First-principles data

crystal	case	method	remark	(+2/0) charge transition level above the VBM of amorphous Y₂O₃ [eV]
O-vacancy defect near the interface of an amorphous Y₂O₃ film on amorphous SiO₂	z = 1.3 Å into a-SiO₂ (z = 0 at interface 1), bonding neighbors: 2 Si, 1 Y	DFT-r2SCAN	one site in one model; includes a wider rearrangement of the stack; not converged with the cell's size; the same calculation in HSE06 missed its lab check	1.49